Simulation summary

Crystal, Case, Theory, Remark, Result
surface reaction SiH2I_ads → SiH2_ads + I_ads on tetragonal MoSi2(110) terminated by both Mo and Si atoms, -, harmonic transition-state theory on RPBE//rev-vdW-DF2, -, "log10 of the forward rate constant in s⁻¹ at 200 °C 10.0; log10 of the forward rate constant in s⁻¹ at 300 °C 10.6; log10 of the forward rate constant in s⁻¹ at 400 °C 10.9; log₁₀(k_−1/s⁻¹), reverse step, per site with θ = 1 for each reacting adsorbate, T = 300 °C 7.5"
reaction Al(iPr-amd)(C2H5)2* → Al(iPr-amd)(C2H5)* + C2H5* on Al/Co-terminated CoAl(110), "iPr-amd: N,N'-diisopropylacetamidinate", harmonic transition-state theory on optB88-vdW//rev-vdW-DF2, the same calculation in rev-vdW-DF2 missed its lab check on barriers; the saddle has no imaginary mode on a rigid slab, "log10 of the forward rate constant in s⁻¹ at 200 °C 7.7; log10 of the forward rate constant in s⁻¹ at 300 °C 8.4; log10 of the forward rate constant in s⁻¹ at 400 °C 8.8; log₁₀(k_−1/s⁻¹), reverse step, per site with θ = 1 for each reacting adsorbate, T = 300 °C 0.9; log10 of the reaction probability per incident gas molecule at 300 °C -0.4"
NH2NH(a) → NH2N(a) + H(a) on the W(110) facet, -, harmonic transition-state theory on rev-vdW-DF2, this method missed its lab check on barriers, "log10 of the forward rate constant in s⁻¹ at 200 °C 3.9; log10 of the forward rate constant in s⁻¹ at 300 °C 5.6; log10 of the forward rate constant in s⁻¹ at 400 °C 6.8; log₁₀(k_−1/s⁻¹), reverse step, per site with θ = 1 for each reacting adsorbate, T = 300 °C -1.5"
CHCCHCHCCH(a) → CHCCHCHCC(a) + H(a) on the Mo(111) facet, -, harmonic transition-state theory on r2SCAN+rVV10//rev-vdW-DF2, the same calculation in rev-vdW-DF2 missed its lab check on barriers, "log10 of the forward rate constant in s⁻¹ at 200 °C 8.2; log10 of the forward rate constant in s⁻¹ at 300 °C 9.1; log10 of the forward rate constant in s⁻¹ at 400 °C 9.8; log₁₀(k_−1/s⁻¹), reverse step, per site with θ = 1 for each reacting adsorbate, T = 300 °C 5.3; log10 of the reaction probability per incident gas molecule at 300 °C 0.0"
Ta(CH3O)5(ads) → Ta(CH3O)4(ads) + CH3O(ads) on TaSi2(10-12) with Si termination, -, harmonic transition-state theory on rev-vdW-DF2, this method missed its lab check on barriers, "log10 of the forward rate constant in s⁻¹ at 200 °C 11.7; log10 of the forward rate constant in s⁻¹ at 300 °C 11.7; log10 of the forward rate constant in s⁻¹ at 400 °C 11.7; log₁₀(k_−1/s⁻¹), reverse step, per site with θ = 1 for each reacting adsorbate, T = 300 °C 2.5; log10 of the reaction probability per incident gas molecule at 300 °C 0.0"
reaction SiClN(C(CH3)(NCH3))(CH3)* → Me-amd* + SiCl* on Sc/Si-terminated ScSi(010) (axes c < a < b), "Me-amd: N,N'-dimethylacetamidinate", harmonic transition-state theory on optB88-vdW//rev-vdW-DF2, "the same calculation in rev-vdW-DF2 missed its lab check on barriers; the program warned about an electronic state; the barrier may be far too high, as the path may not begin at the reactant's lowest pose; no saddle was found on the path; further bonds break past the saddle", log10 of the forward rate constant in s⁻¹ at 200 °C 5.3; log10 of the forward rate constant in s⁻¹ at 300 °C 6.8; log10 of the forward rate constant in s⁻¹ at 400 °C 7.9
RuH2(PF3)2(ads) → RuH2(PF3)(ads) + PF3(ads) on RuAl(100) with Al termination, -, harmonic transition-state theory on RPBE//rev-vdW-DF2, -, log10 of the forward rate constant in s⁻¹ at 200 °C -1.6; log10 of the forward rate constant in s⁻¹ at 300 °C 1.2; log10 of the forward rate constant in s⁻¹ at 400 °C 3.2
SiHCl2(a) → SiHCl(a) + Cl(a) on the Ir(111) facet, -, harmonic transition-state theory on r2SCAN+rVV10//rev-vdW-DF2, the same calculation in rev-vdW-DF2 missed its lab check on barriers, "log10 of the forward rate constant in s⁻¹ at 200 °C 9.9; log10 of the forward rate constant in s⁻¹ at 300 °C 10.3; log10 of the forward rate constant in s⁻¹ at 400 °C 10.6; log₁₀(k_−1/s⁻¹), reverse step, per site with θ = 1 for each reacting adsorbate, T = 300 °C 5.3"